With transition-state theory on ωB97M-V//r²SCAN+rVV10, we obtain for the reaction Ru(acac)2(CO)2 → Ru(acac)2(CO)* + CO (Ru(acac)2(CO)2 = bis(acetylacetonato)dicarbonylruthenium) at a full inhibitor layer of acetic acid (bound by AcOH + OH* → C2H3O2* + H2O; 3.4 per nm²) on amorphous SiO2 with 4.1 OH per nm² (1.45 nm² cell, gas at 10 Pa) (remark: not checked against measurements; an unconfirmed saddle; crowded by its periodic images; one patch of a glass that a learned potential made; the slab has a lower form; with estimated vibrations) a Arrhenius activation energy of the reaction from the adsorbed state (250 °C) of 1.73 eV and a log10 of the rate constant of the reaction from the adsorbed state in s⁻¹ (250 °C) of -5.7.